First-principles data

| Compound | Method | Closest Si(ads)–Zr(surf) contact [Å] | Closest H(ads)–Zr(surf) contact [Å] | Maximum Si–H bond distance in the adsorbate [Å] |
|---|---|---|---|---|
| SiH4 adsorbed on Si-terminated ZrSi2(021) (axes c < a < b) | rev-vdW-DF2 | 3.36 | 2.13 | 1.53 |